Calculated properties

DFT-LDA run on orthorhombic Zr3Hf2TiGe2Si in Amm2, #38 (remark: doubtful: it includes the strain energy of another functional's geometry) finished: Zr3Ti3Ge2Si–Zr3Hf3Ge2Si mixing energy (P-62m endmembers as reference) = 5.699 meV per atom